Computed values

Formula & Space group & System & Theory & Result \\
\hline
TaRuO$_4$ & No. 65 & under 5 GPa & r2SCAN & DOS near E$_F$ (about ±0.2 eV) 0.459 states/eV per atom; electron spin polarization in an energy window around E$_F$ -82.77 %; maximum local spin moment 0.815 μ_B \\
WNb$_2$CN$_2$ & No. 156 & uniaxial strain ∥ [0001]: -1.6% & PBEsol & DOS near E$_F$ (about ±0.2 eV) 0.217 states/eV per atom \\